Calculated properties

Formula & System & Method & Remark & Result \\
\hline
gas-phase reaction MoOCl4 + Si(OCH3)(OSiH3)3 → MoO(OSi(OSiH3)3)Cl3 + CH3Cl & second reactant: a molecular model of a methoxy group; surface modeled: silica & PW6B95-D3(BJ)//ωB97X-D3(BJ) & not checked against measurements; the new group bends back onto the metal, which a surface may not allow & 298 K reaction enthalpy -66.1 kJ/mol \\
gas-phase reaction SiMeCl3 + HF → SiMeFCl2 + HCl & - & PBE0-D3(BJ) & - & ΔH_298K for the reaction -41.6 kJ/mol; ΔS of reaction at T = 298 K and p = 1 bar 11 J/(mol K) \\